Simulation summary

DFT (PBEsol) run on triclinic ordered K2Se1.5S1.5 (#1) finished: avg. NN distance (Se) = 2.264 Å
r2SCAN meta-GGA run on monoclinic RbBSe3 (#14) finished: avg. NN distance (Se) = 2.061 Å
DFT (PBEsol) run on monoclinic Ge2Bi2SeSTe3 (#8) finished: avg. NN distance (Se) = 2.617 Å, avg. NN distance (S) = 2.373 Å
PBE+D3(BJ) run on monoclinic Nb2SeS3Br4 (#8) finished: avg. NN distance (Se) = 2.166 Å, avg. NN distance (S) = 2.072 Å
r2SCAN+D3(BJ) run on monoclinic ordered Sb2S1.5Se1.5 (#11) finished: avg. NN distance (Se) = 2.646 Å